1. tetragonal TaPd (P4/mmm), (110)-oriented surface, 11.8 Å thick film: DFT (LDA) (remark: doubtful: it includes the strain energy of another functional's geometry) surface formation energy 2.74 J/m2
2. tetragonal Rb2SiH5F (I4mm), (100)-oriented surface, 5.7 Å thick film: DFT (LDA) (remark: doubtful: it includes the strain energy of another functional's geometry) surface formation energy 0.24 J/m2